tetragonal SnPbSi6 in P-42m, tetragonal | HLE17 (remark: doubtful) | mean electron effective mass: 0.19 electron masses
cubic ZrIrP in F-43m, cubic | r2SCAN+D3(BJ)+SOC | mean electron effective mass: 0.20 electron masses
MgZnSeTe in Cc | PBEsol | mean electron effective mass: 0.13 electron masses
trigonal TlGa2Al3As6 in P3m1, trigonal | r2SCAN | mean electron effective mass: 0.06 electron masses